[transition-state theory on ωB97M-V//r2SCAN+rVV10] amorphous HfO2 surface with an OH density of 6.7 nm⁻², tetrakis(dimethylamido)hafnium adsorbed on a full inhibitor layer of imidazole (bound by imidazole + OH* → C3H3N2* + H2O; 3.3 per nm²), 1.19 nm² cell, gas at 10 Pa (remark: not checked against measurements; one patch of a glass that a learned potential made; with estimated vibrations): common logarithm of the fraction of sites occupied by the intact molecule at equilibrium at 250 °C, disregarding reactions = -2.7
[transition-state theory on optB88-vdW//r2SCAN+rVV10] disordered RuO2 layer on Ru(0001), with 3.8 OH per nm² (a model of ruthenium's native oxide), bis(ethylcyclopentadienyl)ruthenium adsorbed on a full inhibitor layer of butylphosphonic acid (bound by BuPO3H2 + OH* → PC4H10O3* + H2O; 3.8 per nm²), less one molecule per cell,, 1.57 nm² cell, gas at 10 Pa (remark: not checked against measurements; its electronic state is in doubt; one patch of a glass that a learned potential made; the reference layer relaxed to a lower form; with estimated vibrations): common logarithm of the fraction of sites occupied by the intact molecule at equilibrium at 250 °C, disregarding reactions = -3.2